DFT results

Task: estimate the DFT-LDA result for AgIn (P4/mmm, tetragonal) (+3.6% (001) biaxial strain, out-of-plane dimension fixed).
Answer: mean nearest-neighbor separation 3.035 Å, shortest In nearest-neighbour distance 3.035 Å and longest In bond length in the first coordination shell 3.149 Å